{"compound": "triclinic Ba8LaRh7F40", "space_group": "P-1", "method": "DFT-r2SCAN", "net magnetization [μ_B/atom]": 0.00}
{"compound": "rhombohedral ZnAlAsSe", "space_group": "R3m", "method": "the RPA on the rivals' mixture (on r²SCAN's orbitals)", "RPA energy with respect to decomposition products [meV per atom]": 5}
{"compound": "HfMoP", "space_group": "P-62m", "method": "DFT-r2SCAN", "net magnetization [μ_B/atom]": 0.00}
{"compound": "tetragonal CdZnSi2As4", "space_group": "I-4", "system": "arsenic-site tin", "method": "the study of a defect (r²SCAN, against HSE06's band edges)", "defect formation enthalpy at mid-gap EF under the growth conditions most favourable to the defect [eV]": 1.30, "formation energy of the defect on its preferred site (Fermi level at midgap, most favourable chemical potentials) [eV]": 1.30}
{"compound": "trigonal Sc2O", "space_group": "P-3m1", "method": "DFT-r2SCAN", "bulk modulus B0 [GPa]": 112}
{"compound": "rhombohedral Nd6OsO12", "space_group": "R-3", "method": "DFT-r2SCAN", "remark": "without LO-TO splitting", "highest-frequency Γ mode without LO–TO splitting [cm-1]": 710}
{"compound": "La2Pd2Ga", "space_group": "Immm", "method": "DFT-r2SCAN", "formation energy [eV/atom]": -0.85}
{"compound": "Cu2VO3(AsO4)", "space_group": "P-1", "method": "r²SCAN+U+rVV10", "formation energy [eV/atom]": -1.48}